Formula; Space group; Functional; Plasma energy [eV]; rms electron group velocity at E_F [×10⁵ m/s]; ρ_0λ product [×10⁻¹⁶ Ω m²]; Lowest free-carrier plasma energy [eV]; Highest plasma frequency ω_p in any direction [eV]; Electrical resistivity times electron mean free path (ρ·λ) for transport along the best axis [×10⁻¹⁶ Ω m²]
Y2CoCu; Amm2; r2SCAN; 3.56; 3.84; 16.3; 2.75; 4.11; 12.1
Ca3Au7Si4; C2/m; r2SCAN; 3.83; 5.93; 20.9; 2.73; 5.01; 11.8